Simulation summary

Au2Sn2O3 (space group I213, cubic)
functional: r²SCAN+rVV10
formation energy from the elements: -0.67 eV/atom

SbTe3 (space group C2)
functional: r²SCAN+rVV10
remark: without spin-orbit coupling
calculated electronic band gap: 0.24 eV

Y2UFe6Ru3B6 (space group R-3m, rhombohedral)
functional: r2SCAN
mass per unit volume: 8.72 g/cm³
decomposition energy ΔEd (compound minus competing phases): 104 meV atom⁻¹
cohesive energy: 5.76 eV/atom
density of states at the Fermi level: 0.51 per eV per atom

Fr4RaSr2CaBi4 (space group Pmn21)
functional: r²SCAN+rVV10
mass per unit volume: 6.42 g/cm³
decomposition energy ΔEd (compound minus competing phases): 31 meV atom⁻¹

PtIn2 (space group Fm-3m, cubic)
functional: the RPA on formation and cohesion (on r²SCAN's orbitals)
atomisation energy per atom within the random phase approximation (RPA): 4.05 eV/atom

Fe4SiAs3 (space group P63/mmc, hexagonal)
functional: r2SCAN
formation energy from the elements: -0.05 eV/atom

MnAu6Zn (space group P4/mbm)
functional: r2SCAN
magnetic moment: 0.00 μ_B/atom

BiOS (space group P-1, triclinic)
functional: r²SCAN+rVV10
mass per unit volume: 7.29 g/cm³
decomposition energy ΔEd (compound minus competing phases): 25 meV atom⁻¹

WP2Se7 (space group C2, monoclinic)
functional: r²SCAN+rVV10
cell volume per atom: 29.3 Å³ per atom

WSiO4 (space group C2/m, monoclinic)
functional: r2SCAN
mass per unit volume: 8.14 g/cm³
decomposition energy ΔEd (compound minus competing phases): 113 meV atom⁻¹
cohesive energy: 6.45 eV/atom

W3SiN5 (space group R3m)
functional: r2SCAN
cell volume per atom: 10.2 Å³ per atom

SrCa2In2N4 (space group P21, monoclinic)
functional: r2SCAN
formation energy from the elements: -0.66 eV/atom

cubic ZrO2 (space group Fm-3m, cubic)
functional: r²SCAN+rVV10
mass per unit volume: 6.25 g/cm³
cohesive energy: 7.65 eV/atom
lab value: density = 6.09 g/cm³ (cubic, approximate); ZrO2 (phase not stated): cohesive energy = 7.573 eV per atom (heats of formation)

Dy2MoO5 (space group C2/m)
functional: r2SCAN
cell volume per atom: 13.2 Å³ per atom

V3SnC (111) surface (space group Pm-3m, cubic)
functional: r2SCAN
workfunction: 4.63 eV

Li2Ba2O3 (space group I4/mmm)
functional: DD-RSH-CAM with spin-orbit coupling
calculated DD-RSH-CAM direct–fundamental gap difference Eg,dir − Eg: 0.28 eV